## CdGaBiSe (space group P6_3mc)
r2SCAN+rVV10 results
mass per unit volume: 6.52 g/cm^3
energy relative to the most stable decomposition products: 23 meV/atom
energy of cohesion: 2.74 eV atom⁻¹
density of states at the Fermi energy: 0.01 per eV per atom